{"compound": "fluorine-terminated m-HfO2(001) with a bridging F density of 7.6 nm⁻²", "system": "surface Hf atom (bonded to 4 O and 2 F, and to S of the adsorbate; 1.0 Å below the adsorbate-free surface's top heavy atom) beside intact adsorbed H2S, θ = 0.95 nm⁻²", "method": "r2SCAN on r2SCAN+rVV10 geometries", "remark": "one of several forms of this termination; the surface is metastable, as it has a lower form", "Bader charge of Hf (ground state) [e]": 2.62, "Bader charge of Hf (with the core hole, counting its charge) [e]": 2.76}